crystal & space group & functional & remark & formation energy per atom [eV/atom] \\
\hline
CdMg$_{2}$Se$_{4}$Te$_{2}$Zn$_{3}$ & P1 & r²SCAN+D3(BJ) & doubtful: it includes the strain energy of another functional's geometry & -0.90 \\